a-InZnO (In:Zn = 2:1), O atom (bonded to 2 In and 2 Zn; 3.17 Å from the defect) at an O vacancy holding two H (charge 0; as two H on metals; the missing O was bonded to 4 In; nearest metals In at 1.7 Å, In at 2.4 Å, In at 2.4 Å, In at 2.8 Å and Zn at 3.7 Å)
functional: DFT (r2SCAN)
remark: not checked against measurements; a learned potential made the glass; includes a lasting rearrangement of the glass; with the core hole its sign may differ
initial-state O 1s core-level shift (CLS) from the mean O binding energy in the defect-free film: 0.52 eV
O 1s binding energy shift without final-state effects, relative to the same atom in the absence of the defect: 0.38 eV

NH₂/H-terminated GaN(101̄0) (one NH₂ per surface Ga, one H per surface N), reaction N-H* + InMe3 → N-InMe2* + CH4 (first ligand exchange), 0.99 nm² cell
functional: HSE06-D3(BJ)//r2SCAN+rVV10
remark: not checked against measurements
reactant adsorption energy (negative if bound): -1.20 eV
E(separated products) − E(separated reactants): -1.18 eV
energy of the separated products relative to the separated reactants for the best site identified: -1.95 eV
energy change on going from infinitely separated reactants to surface-bound products, before any desorb: -1.43 eV
volatile by-product desorption energy: 0.24 eV

RhAl (space group Pm3̄m), interstitial Br diffusion, at the highest saddle for diffusion in three dimensions, Br next to 4 Al and 2 Rh
functional: DFT (r2SCAN)
Br Bader charge: -0.97 e
QTAIM atomic basin volume of Br: 17.1 Å3

P63mc InN containing 2.0×10²¹ cm⁻³ of S_N substitutional defects (6.25% of N sites), periodic array of neutral dopants, at the undoped r2SCAN lattice
functional: DFT (r2SCAN)
remark: the same calculation in HSE06 missed its lab check
change in optical m* on switching on spin-orbit coupling for the pristine host in the rigid-band approximation (RBA) at the same n-type carrier density: 0.0 %

InSb (F-43m) with Cd on 1.56% of the In sites (2.3×10²⁰ cm⁻³), periodic array of neutral dopants, at the undoped r2SCAN+rVV10 lattice, no spin-orbit coupling
functional: LAK on r2SCAN geometries
remark: the same calculation in HSE06 missed its lab check
theoretical change in E_g with doping (host-like valence edge to host-like conduction edge): -0.010 eV

bixbyite In₂O₃, (Fᵢ + Ga_{In}) complex, charge 0, spin 1/2, on the In site with 6 O at a mean 2.18 Å, about C1 symmetry, nucleus: F with 2 In at 2.11 to 2.14 Å and 1 O at 2.34 Å, part of the defect, 2.34 Å from the atom with the most spin
functional: PBEsol on HSE06 geometries
remark: in a test radical the isotropic part was over 25% off the all-electron value
¹⁹F isotropic hfc constant: 43.6 MHz
¹⁹F axial hyperfine parameter (A∥ − a_iso)/2: 136 MHz

dissociation of adsorbed HCOOH to adsorbed HCO and OH on the Ru(0001) surface with C₂H₅ preadsorbed at a coverage of 4.9 nm⁻², 1.02 nm² cell
functional: RPBE//rev-vdW-DF2
remark: the layer has a lower arrangement that the search missed; the search may have missed a lower arrangement of the layer; the reactant is unbound in this method, so this means little
E_a from the adsorbed reactant: 0.71 eV

reaction MoO2(acac)2(g) + 11/2 O2(g) → Mo(s) + 10 CO(g) + 7 H2O(g), acac: acetylacetonate
functional: ωB97M-V with measured sublimation enthalpies
remark: this method missed its lab check
enthalpy change of the reaction at 298 K: -16.15 eV

β-Si3N4(0001) with 6.0 NH2 and 6.0 NH per nm², band of the symmetric N-H stretch of weakly hydrogen-bonded NH2 bonded to Si (7 modes per cell) at the reacting site before the step N-H* + HfI4 → N-HfI3* + HI, 1.5 nm² cell
functional: DFT-PBEsol
d_avg of the bonds involved in the stretching mode: 1.023 Å

HfSiO₄ (space group I4₁/amd), Taᵢ center
functional: DFT (r2SCAN)
remark: this charge state isn't settled
nearest-neighbour distance d_NN of Ta (neighbour: O), charge -1: 2.09 Å
nearest-neighbour distance d_NN of Ta (neighbour: O), charge -2: 2.22 Å
nearest-neighbour distance d_NN of Ta (neighbour: O), charge -4: 1.98 Å
nearest-neighbour distance d_NN of Ta (neighbour: O), charge -5: 2.03 Å

CoSi (space group P2₁3), bound B–vacancy pair, with the vacancy on the Si site,, B next to 7 Co and 6 Si, including the vacancy's formation, B taken from B2H6 with release of H2, removed Si referred to the pure element
functional: r2SCAN+rVV10 on rescaled r2SCAN geometries
remark: not checked against measurements
heat of solution without zero-point correction: 1.71 eV
heat of solution with the ZPE correction calculated in r2SCAN: 1.33 eV

3C-SiC (space group F4̄3m), Nᵢ center, net spin 0 μB at charge +1 and 1 μB at charge 0
functional: hybrid DFT (HSE06)
remark: the spin is unsure; such values missed their lab check
E_rel (q = +1, from the q = 0 geometry): 0.43 eV
electron–phonon coupling strength (Huang–Rhys factor) in charge state +1, from the geometry of charge state 0: 6.2
effective harmonic phonon energy of the q = +1 potential energy curve in the +1/0 configuration coordinate diagram: 63 meV
E_rel (q = 0, from the q = +1 geometry): 0.50 eV
electron–phonon coupling strength (Huang–Rhys factor) in charge state 0, from the geometry of charge state +1: 6.9
effective harmonic phonon energy of the q = 0 potential energy curve in the +1/0 configuration coordinate diagram: 69 meV

aqueous-phase oxidation of SiH₂(SiH₃)-SiH₃ (a model cluster for silicon) by HO₂⁻ at the Si-Si bond, 2 further explicit waters, etchant at 1 mol/L, multistep oxidation
functional: r2SCAN-D4/SMD//B3LYP-D4
remark: this method missed its lab check; the change with temperature is unreliable
log10 of the Eyring rate constant per bond (s⁻¹) at 80 °C and 1 M etchant: 6.7

Ru₂Al₃ (space group I4/mmm), Mg diffusion by exchange with a vacancy, on Al's site, paired with a vacancy of Al
functional: PBEsol on r2SCAN geometries
remark: not checked against measurements; an upper bound; activation energies built on it missed their lab check
in-plane migration barrier, (001) plane: 1.04 eV
upper bound on the migration barrier for three-dimensional diffusion: 3.61 eV
maximum saddle-point energy of the dopant-moving jumps, with the lowest dopant–vacancy pair as zero: 0.51 eV

OH-bearing a-SiO₂ + 1.4 HF(ads)/nm² in a rearranged geometry, 1.45 nm² cell
functional: r2SCAN+rVV10
remark: a rebuilt layer, which a real surface needn't reach; one patch of a glass that a learned potential made
N_broken (back bonds, per cell): 2

near-interface oxygen vacancy in a-La₂O₃/a-HfO₂, 5.2 Å into the amorphous HfO2 from interface 2, at a site bonded to 3 Hf
functional: DFT (r2SCAN)
remark: one site in one model; a metastable level in HSE06; the glass itself may hold the carrier; includes a wider rearrangement of the stack; not converged with the cell's size; the same calculation in HSE06 missed its lab check
+1/0 CTL referenced to the VBM of amorphous La₂O₃: 2.78 eV

cubic Sc2O3 (space group Ia-3), vacancy of O next to interstitial H, charge +1, C1 symmetry, local vibrational mode: the 3rd highest of 3
functional: DFT (r2SCAN)
remark: the H fills the vacancy
proportion of the vibrational mode's kinetic energy localised on the hydrogen of the defect: 0.90
vibration angle of the defect's H atom from a ⟨110⟩ direction: 14 °

amorphous Ta3N5, reaction Ta-N + HBr → Ta-Br + H-N of one molecule with one Ta-N bond, at one 2.12 Å bond picked as typical, with the attacked Ta bonded to 6 N, and the leaving N to 4 Ta at angles of 88°, 99° and 171° to the bond, in the product
functional: r2SCAN+rVV10
remark: a learned potential made the glass; other bonds change too
distance between the attacked Ta and the leaving N: 3.46 Å
Ta–Br distance (attacked atom to the molecule's Br): 2.48 Å
distance between the Br of the molecule and the transferred H: 3.82 Å
interatomic distance between the departing N and the migrating H: 1.03 Å

InP (space group F4̄3m), V_P at an undissociated perfect screw dislocation, Burgers vector 1/2⟨110⟩, line along ⟨110⟩, core structure: glide set, reconstructed with a double period, one defect per 16.7 Å of line
functional: HSE06 on r2SCAN geometries
remark: the same calculation in r2SCAN missed its lab check in Si; may include the metastable core's own relaxation
defect–dislocation binding energy for q = +1, positive for attraction: 1.61 eV
defect–dislocation binding energy for q = -1, positive for attraction: 1.88 eV

amorphous GeSe, reaction Ge-Ge + H2O → Ge-OH + H-Ge of one molecule with one Ge-Ge bond, at one 2.5 Å bond picked as typical, with the attacked Ge bonded to 2 Se and 2 Ge, and the leaving Ge to 2 Se and 2 Ge at angles of 92°, 99° and 144° to the bond, with the molecule beside it, before it reacts
functional: r2SCAN+rVV10
remark: a learned potential made the glass
net atomic charge on the attacked Ge (Bader): 0.53 e
Bader effective charge of the departing Ge atom: 0.52 e
net Bader charge on the reacting molecule's O: -1.25 e
Bader charge q(H) of the transferred atom: 0.60 e

bare rutile GeO₂(110) slab, etch step *GeBr2 + HBr(g) → *GeBr2-Br + H (on 1 O) (HBr splitting its H-Br bond; once the site has reacted with 2 HBr), 1.07 nm² cell
functional: HSE06-D3(BJ)//r2SCAN+rVV10
remark: not checked against measurements; sensitive to the slab's thickness
reaction barrier measured from the adsorbed initial state: 1.14 eV
E(TS) − E(separated reactants): 0.58 eV
overall barrier height (largest energy of any state relative to any preceding state): 1.14 eV

a-InGaZnO₄ (cooling rate 3 K/ps), Zn atom (bonded to 4 O; 3.70 Å from the defect) at an O vacancy holding one H (charge -1; as H on metal; the missing O was bonded to 2 Ga and 2 Zn; nearest metals Ga at 1.6 Å, Zn at 1.7 Å, Zn at 2.0 Å, Ga at 2.5 Å and Zn at 3.4 Å)
functional: DFT (r2SCAN)
remark: such values missed their lab check; a learned potential made the glass; it may ionize in a larger cell; metals trap two of the electrons, and in HSE06 such forms are almost never as stable as charge +1; the sign means little, as η is near 1
⁶⁷Zn NQCC (C_Q): 36.3 MHz
EFG asymmetry parameter η: 0.99

polar orthorhombic (Pca21) Hf₀.₅Zr₀.₅O₂ with La on 6.25% of the cation sites and W on 3.12% of the cation sites, stress-free, one quasi-random Zr15Hf14La2WO64 cell, single domain, axis 1 the long one and 3 along the polarization as counted from fluorite
functional: DFT-PBEsol
remark: not checked against measurements
C44: 81 GPa
C55: 76 GPa
C66: 111 GPa

sulfur grain boundary diffusion in fcc iridium at the Σ9 (221)[11̄0] symmetric tilt GB
functional: DFT (r2SCAN)
remark: this method missed its lab check
migration energy of the S–vacancy pair on Ir sites along [11̄0]: 2.00 eV
migration energy of the S–vacancy pair on Ir sites along [114̄]: 2.06 eV
S interstitial(cy) migration barrier along [11̄0]: 0.80 eV
S interstitial(cy) migration barrier along [114̄]: 3.39 eV

(001)-oriented polar orthorhombic Hf₀.₅Zr₀.₅O₂ film (space group Pca2_1) between two short-circuited RuAl(110) electrodes, 8 cation planes thick, ordered alloy, CsCl-type RuAl strained to fit the film, abrupt single-domain model, polarization counted from cubic fluorite, with 1/2 F added for each outermost cation at its top interface, polarized away from the top interface, at the interface that the polarization points away from
functional: r2SCAN+rVV10
remark: not checked against measurements
number of contacts per unit area between film O and electrode Ru atoms: 6.3 per nm²
length of the shortest contact between oxygen in the film and ruthenium in the electrode: 2.06 Å
average O(film)–Ru(electrode) contact distance: 2.16 Å
number of contacts per unit area between film F and electrode Ru atoms: 1.3 per nm²
length of the shortest contact between fluorine in the film and ruthenium in the electrode: 2.25 Å
average F(film)–Ru(electrode) contact distance: 2.25 Å

pristine Pt(111), ordered monolayer of the phosphonic acid C18H39O3P (R-PO(OH)2 → RPO3H* + ½ H2, R = octadecyl), 5 molecules per nm², 1 per cell
functional: optB88-vdW on rev-vdW-DF2 geometries
remark: not checked against measurements; noisy by about 0.05 eV
work function of the bare surface: 5.99 eV

Ge(111), with one H on each top Ge atom, etch step (*Ge)SiH2Cl + HF(g) + H2O(g) → *GeH + H2O(g) + SiH2ClF(g) (HF breaking the last Si-Ge back bond, with H2O as the proton's relay), 1.25 nm² cell
functional: HSE06-D3(BJ)//r2SCAN+rVV10 with a ωB97M-V cluster correction
remark: r2SCAN+rVV10 missed its lab check on barriers
reaction barrier measured from the adsorbed initial state: 0.98 eV
E(TS) − E(separated reactants): 0.28 eV
ΔE‡_rev (adsorbed products → TS): 1.67 eV

an As vacancy near the interface of pseudomorphic In0.5Al0.5As on In0.5Ga0.5As(001), 3.7 Å into the In0.5Ga0.5As from interface 1, at a site bonded to 2 Ga + 2 In
functional: TASK
remark: one site in one model; one charge is only metastable; the defect moves or rebonds away from this site; not converged with the cell's size; the same calculation in HSE06 missed its lab check
thermodynamic charge-state transition energy (-1/-3) from the valence band top of In₀.₅Ga₀.₅As: 1.06 eV
thermodynamic charge-state transition energy (-2/-3) from the valence band top of In₀.₅Ga₀.₅As: 0.98 eV

Hf (space group P63/mmc), Ti migration by the vacancy mechanism, on Hf's site, paired with a vacancy of Hf
functional: optB86b-vdW on r2SCAN geometries
remark: the same calculation in r2SCAN missed its lab check on differences between solutes
diffusion activation energy at the equilibrium vacancy concentration: 3.30 eV
Q at fixed vacancy concentration: 0.98 eV

aqueous Y-O scission with HCl as the etching species (YCl₂(H₂O)-OY(OH)₂(H₂O) cluster for Y₂O₃), 3 further explicit waters, etchant at 1 mol/L, its parts already together, a path on which the metal first binds the new group
functional: LC-ωPBE-D3(BJ)/SMD//B3LYP-D4
remark: this method missed its lab check; includes the metal's uptake of water; the metal may hold too few waters; forms with a further bridge, which can be much lower, were left out
relative Gibbs energy ΔG of the intermediate (bond uncleaved, incoming non-water group bound to the metal, 25 °C, separated reactants as zero): -148.7 kJ mol⁻¹
Gibbs free energy change ΔG on going from the separated reactants to the second TS (Y–O scission) at 25 °C: -100.1 kJ mol⁻¹
relative Gibbs energy of the post-reaction complex (25 °C, separated reactants as zero): -112.2 kJ mol⁻¹

NbN (space group P6̄m2), interstitial Cl diffusion, at rest Cl takes a site of N and pushes that atom out
functional: DFT (r2SCAN)
remark: not checked against measurements; the small cell strains the interstitial, raising its energy; the small cell strains the saddle, raising its energy; a lower path may have been missed; reaching this path from the most stable site may cost more
E_m along [001] (no ZPE): 3.64 eV
ZPE-corrected diffusion barrier along [001]: 3.63 eV

monoclinic HfO₂ (space group P2₁/c), (Fᵢ + Ca_{Hf}) complex, net spin 0 μB at charge -1 and 1 μB at charge -2
functional: HISS
remark: the same atoms are lower as another defect; a lower electronic state was found; it has rearranged away from the named sites; one charge is never the lowest (negative U); the host also self-traps holes; from an extrapolated curve; such barriers missed their lab check, and real ones can be far lower
nonradiative hole capture barrier in the Marcus approximation, charge state -2 before capture: 0.04 eV